| compound | symmetry | case | method | remark | result |
|---|---|---|---|---|---|
| gaseous RuBr | - | name: ruthenium monobromide | binary-encounter-Bethe (BEB) theory on G0W0 levels//ωB97X-D3(BJ) | not checked against measurements | total electron-impact ionization cross section at 10 eV 0.555 Å²; total electron-impact ionization cross section at 12 eV 1.92 Å²; total electron-impact ionization cross section at 15 eV 4.08 Å²; total electron-impact ionization cross section at 20 eV 6.75 Å²; total electron-impact ionization cross section at 30 eV 9.79 Å²; total electron-impact ionization cross section at 50 eV 11.7 Å² |
| slab of Si0.5Ge0.5(100)-(2×1) with each dimer atom capped by a single H and HF subsequently added at an areal density of 2.4 nm⁻² | - | recoil ejection of H from the surface, H recoil perpendicular to and away from the surface, site 1.66 Å below the outermost atom, 1 H–Ge surface bond, cell area 1.22 nm², 0 K | r2SCAN | not checked against measurements | frozen-atom removal energy (to take neutral H far away with every atom frozen) 3.19 eV |
| Rh | Fm-3m | solute Cu on the (111) surface, unreconstructed, with the B step (close-packed, with a triangular microfacet), on the vicinal (332) surface with terraces 12.3 Å wide, one Cu per 8.0 Å of step, relative to Cu in place of a top-layer Rh atom in the terrace's middle | r2SCAN+rVV10 on rescaled PBEsol geometries | not checked against measurements; run without spin, though the metal is nearly magnetic | site energy (in place of a step-edge Rh atom) -0.23 eV; site energy (in place of a top-layer Rh atom at the step's foot) 0.29 eV; site energy (attached to the step as an adatom, with the extra Rh atom at the bulk's energy) 0.00 eV; site energy (as an adatom on the terrace, with the extra Rh atom at the bulk's energy) 0.70 eV |
| Sn-doped polar orthorhombic HfO2 (Pca2₁) with Sn on 6.25% of cation sites | - | lattice-matched to the polar phase's (111) plane under -2% biaxial strain, own minimum-energy orientation, cation disorder from a single Hf30Sn2O64 SQS | r2SCAN+rVV10 | - | mean Bader charge of Sn 2.62 e; mean Bader charge of Hf 2.73 e; mean Bader charge of O -1.36 e |
| In_Hf defect near the interface between amorphous HfO2 and the amorphous In3GaZn2O8 beneath it | - | at a depth of 2.1 Å in amorphous HfO2 from interface 2, 7-fold coordinated by O | HSE06 | one site in one model; a metastable level; involves a charge at which the stack's own anions bond to each other; this method missed its lab check | transition level above valence band of amorphous In3GaZn2O8 (+1/0) 1.70 eV; transition level below conduction band of amorphous In3GaZn2O8 (+1/0) 0.56 eV; transition level above valence band of amorphous HfO2 (+1/0) 1.64 eV; transition level below conduction band of amorphous HfO2 (+1/0) 3.91 eV |
| silanol-terminated SiO2 (α-cristobalite, (101) face) with 4.9 single ≡Si–OH sites per nm² | - | C atom (in C6H17N3Zr; bonded to 3 H and N; one of 5 alike) of the adsorbed product of the step O-Zr(NMe2)3* + O → O-Zr(NMe2)2(NMeCH2)* + OH (earlier: Zr(NMe2)4 binds at O-H and loses NMe2 as HNMe2), adsorbed at a surface density of 0.61 × 10¹⁴ per cm² | PBEsol ΔSCF on r2SCAN+rVV10 geometries | its lab check passed, but had no case like this; the product may have lower forms | core-level C 1s binding energy (from the vacuum level of the adsorbate-free surface, calibrated to one measured line) 290.67 eV |
| 4H-SiC | - | sulfur substituting for carbon next to vanadium substituting for silicon, 4H polytype, charge 0, spin 3/2, on the quasi-cubic site of C and the quasi-cubic site of Si, about Cs symmetry, nucleus: Si with 4 C at 1.81 to 1.91 Å, 3.2 Å from the atom with the most spin, mean of 2 alike | DD-PBE0 on HSE06 geometries | - | net spin on the atom (in its Voronoi cell) 0.029 electrons |
| F-terminated Ge(110) (one F per surface Ge atom) | - | etch step (*Ge)GeF3 + *Ge-F → *Ge + *Ge + GeF4(g) (GeF4 leaving, with a neighbour's F; once the site has reacted with 2 F2), simulation box with 1.36 nm² in-plane area | HSE06-D3(BJ)//r2SCAN+rVV10 with a ωB97M-V cluster correction | not checked against measurements; may include the relief of strain in an etched pit; other bonds change too | reaction energy (to the adsorbed products, before desorption) 0.86 eV |